Simulation summary

DFT-r2SCAN gives magnesium chromium nitride (MgCrN$_2$) [P6$_3$/mmc] (NM calculation) a bulk modulus of 260 GPa.
DFT-PBE predicts that HfRe$_2$ intermetallic [P6$_3$/mmc] has a bulk modulus of 261 GPa.